1. zinc-blende aluminum arsenide, defect pair of a La substitutional on Al and a vacancy on the Al sublattice (LaAl–VAl), most stable configuration on the diffusion path: r2SCAN (remark: not checked against measurements) minimum eigenvalue of the elastic dipole tensor P(q = -3), electron chemical potential at the VBM (positive for a defect that expands the host) -3.6 eV, intermediate principal value of the elastic dipole tensor (positive = expansive) for charge state -3, Fermi level at the VBM 9.2 eV, largest principal elastic dipole component, q = -3, Fermi level referenced to and set at the VBM (positive sign for lattice dilation) 10.8 eV
2. bcc niobium, Pd-vacancy complex (PdNb–VNb), most stable configuration on the diffusion path: r2SCAN (remark: the same calculation in PBEsol missed its lab check) lowest principal value of the force dipole tensor (positive when it dilates the crystal) -13.2 eV, P_2, elastic dipole tensor eigenvalue with P_1 ≤ P_2 ≤ P_3 (positive for expansion) -13.2 eV, largest eigenvalue of the defect force-dipole tensor (positive when the defect expands the lattice) -11.2 eV
3. sapphire (alumina), defect pair of a C substitutional on O and a Zr substitutional on Al (CO–ZrAl), charge-state-specific ground-state geometry: r2SCAN (remark: the supercell may bias an open shell's anisotropy; not checked against measurements) minimum principal component of the elastic dipole tensor for q = 0 (positive = expansive) 19.7 eV, intermediate principal elastic dipole component, charge 0 (sign convention: positive = expansive) 25.3 eV, elastic dipole tensor, max. principal value (q = 0, > 0 for expansion) 30.4 eV
4. wurtzite AlN in P63mc, Hf on Al's site next to S on N's site, in its lowest form at each charge: HSE06 (remark: the pair may not be bound; not checked against measurements) minimum eigenvalue of the elastic dipole tensor P(q = +2), electron chemical potential at the VBM (positive for a defect that expands the host) 25.1 eV, intermediate principal value of the elastic dipole tensor (positive = expansive) for charge state +2, Fermi level at the VBM 25.1 eV, largest principal elastic dipole component, q = +2, Fermi level referenced to and set at the VBM (positive sign for lattice dilation) 30.1 eV
5. monoclinic HfO2 in P21/c, Nb on Hf's site next to Y on Hf's site, in its lowest form at each charge: HSEsol (remark: the supercell may bias an open shell's anisotropy; not checked against measurements) minimum eigenvalue of the elastic dipole tensor P(q = -1), electron chemical potential at the VBM (positive for a defect that expands the host) 5.1 eV, intermediate principal value of the elastic dipole tensor (positive = expansive) for charge state -1, Fermi level at the VBM 6.2 eV, largest principal elastic dipole component, q = -1, Fermi level referenced to and set at the VBM (positive sign for lattice dilation) 10.7 eV
6. wurtzite zinc oxide in P6_3mc, Pd substitutional on Zn (PdZn), charge-state-specific ground-state geometry: DD-r2SCAN (remark: not checked against measurements) minimum eigenvalue of the elastic dipole tensor P(q = +1), electron chemical potential at the VBM (positive for a defect that expands the host) 5.7 eV, intermediate principal value of the elastic dipole tensor (positive = expansive) for charge state +1, Fermi level at the VBM 7.3 eV, largest principal elastic dipole component, q = +1, Fermi level referenced to and set at the VBM (positive sign for lattice dilation) 7.3 eV
7. sphalerite zinc telluride, Bi substitutional on Zn (BiZn), charge-state-specific ground-state geometry: HSE06 (remark: not checked against measurements) minimum principal component of the elastic dipole tensor for q = 0 (positive = expansive) 6.4 eV, intermediate principal elastic dipole component, charge 0 (sign convention: positive = expansive) 9.1 eV, elastic dipole tensor, max. principal value (q = 0, > 0 for expansion) 9.1 eV
8. cuprite cuprous oxide, defect pair of a Na substitutional on Cu and a H interstitial (Na_Cu–H_i), charge-state-specific ground-state geometry: HSEsol (remark: the supercell may bias an open shell's anisotropy; not checked against measurements) minimum principal component of the elastic dipole tensor for q = 0 (positive = expansive) 5.7 eV, intermediate principal elastic dipole component, charge 0 (sign convention: positive = expansive) 7.2 eV, elastic dipole tensor, max. principal value (q = 0, > 0 for expansion) 9.1 eV